Calculated properties

At the RPA@PBEsol level, Cu$_2$IrZn (P4/mmm) (remark: doubtful: it includes the strain energy of another functional's geometry) shows a formation energy of -0.1 eV/atom.

According to rSCAN, Sr3TiAl2O9 (P-3m1) (+1% biaxial strain in the (0001) plane) has a density of states within about 0.4 eV of the Fermi level of 0.546 states/eV per atom.

According to r2SCAN, PtRhAl$_2$ (I4/mmm) has a density of states within about 0.2 eV of the Fermi level of 0.245 states/eV per atom, a mean Fermi velocity of 9.259 10⁵ m/s, a Drude plasma energy (mean over directions) of 6.929 eV, a Drude plasma energy (in the basal plane) of 5.389 eV, a Drude plasma energy (along c) of 9.271 eV and a resistivity times mean free path, ρλ (mean over directions) of 11.26 10⁻¹⁶ Ω m².

At the MACE-MPA-0 (machine-learned potential) level, MgTa$_2$Ti (P4/mmm) shows a volume of 18 Å³/atom.

At the r2SCAN level, CdZn$_3$S$_2$Te$_2$ (Pm) shows a volume of 25 Å³/atom.

According to DD-r²SCANH, Ba$_2$SrH$_3$O$_3$Br$_3$ (R3) (-1% uniaxial strain parallel to [11$\bar{2}$0]) has a calculated band gap of 7.2 eV.

According to rSCAN, Cd$_3$Zn$_3$S$_2$Te$_4$ (P3m1) has a calculated band gap of 0.4 eV.

According to BEEF-vdW, rhombohedral Bi (R-3m) (+3% uniaxial strain along [1-100], other dimensions held) has a lowest optical phonon at the zone centre (negative if imaginary) of 76.54 cm⁻¹.

At the HSE06 level, Na2CaHfTe4 (P2/m) (at 8 GPa) (remark: without LO-TO splitting) shows a highest zone-center phonon frequency of 255 cm-1.

According to PET-MAD-S 1.6 (machine-learned potential), Mg$_3$ZnO$_4$ (Cmmm) (+2% equibiaxial strain in (001), other strain components zero) has an energy relative to the unstrained cell of 8.986 meV/atom and a mean in-plane stress, positive in tension of 7.367 GPa.

According to AM05, NbMoAs2 (Imm2) has a volume of 16 Å³/atom.

At the vdW-DF-cx level, YAgSe$_2$ (C2) shows a volume of 24 Å³/atom.